Simulation summary

Task: estimate the DFT-r2SCAN result for the neutral point defect O(i) in anatase (O2Ti) (supercell size: 30 atoms).
Answer: theoretical widest gap in the density of states around EF 2.788 eV and theoretical energy gap between occupied and unoccupied states 2.788 eV
Experiment gives undoped O2Ti (anatase, I41/amd) a band gap of 3.2 eV (bulk value).

Task: estimate the DFT-HSE06 result for LiS2Y in R-3m, No. 166.
Answer: theoretical widest gap in the density of states around EF 2.906 eV and theoretical energy gap between occupied and unoccupied states 2.906 eV